First-principles data

crystal  space group  system  theory  remark  result
HfTaO4  R-3m  -  DFT-PBEsol  -  density of states within about 0.2 eV of the Fermi level 0.869 states/eV per atom
BiTe (bismuth monotelluride)  R-3m  under biaxial strain of +0.5% in the (0001) plane  DFT-PBE  -  density of states within about 0.2 eV of the Fermi level 0.667 states/eV per atom; energy relative to the unstrained cell 0.340 meV/atom; mean in-plane stress, positive in tension 0.354 GPa
WReS4  P-6m2  -  DFT-PBE  -  density of states within about 0.2 eV of the Fermi level 0.600 states/eV per atom
ordered Sn0.125Si0.375Ge0.5  R3m  under biaxial strain of -0.75% in the (0001) plane  DFT-PBE  -  density of states within about 0.2 eV of the Fermi level 0.066 states/eV per atom; energy relative to the unstrained cell 1.414 meV/atom; mean in-plane stress, positive in tension -1.136 GPa
ordered Hf0.4Zr0.6N  I4/mmm  -  DFT-PBEsol  doubtful  density of states within about 0.2 eV of the Fermi level 0.310 states/eV per atom
NbSSe  P63mc  -  LDA+SOC  -  density of states within about 0.2 eV of the Fermi level 0.906 states/eV per atom
CuGaSSe  P3m1  +1% biaxial strain parallel to (11-20), zero out-of-plane strain  PBE+D3  -  density of states within about 0.2 eV of the Fermi level 0.275 states/eV per atom; mean Fermi velocity 2.387 10⁵ m/s
VNbCN  Pmm2  -  DFT (LDA)  -  density of states within about 0.2 eV of the Fermi level 0.504 states/eV per atom